CoBr₂ (cobalt(II) bromide) (P-3m1, #164) was studied in HSE06+D3 (remark: D3 may have made this false; of the electrons alone, at long wavelengths), where its index of refraction equals 2.04 and its optical birefringence equals 0.200. In experiments on ZnSiP2 (I-42d), the refractive index is 3.06 (at 900 nm, in the basal plane, 300 K) and the size of the birefringence is 0.007 (at 2066 nm, 300 K). chalcopyrite ZnSiP2 (I-42d) was studied in B3LYP (remark: of the electrons alone, at long wavelengths), where its index of refraction equals 2.96 and its optical birefringence equals 0.00555. Within PBEsol+U, green phase BaDy₂CuO₅ (using r2SCAN+D4 cell and atomic positions) (remark: on the structure from r²SCAN+D4, of the electrons alone, at long wavelengths) is found to have an index of refraction of 2.29 and an optical birefringence of 0.168. Within DFT-LDA, chalcopyrite cadmium silicon arsenide (I-42d, #122) (remark: of the electrons alone, at long wavelengths) is found to have an index of refraction of 3.71 and an optical birefringence of 0.0239.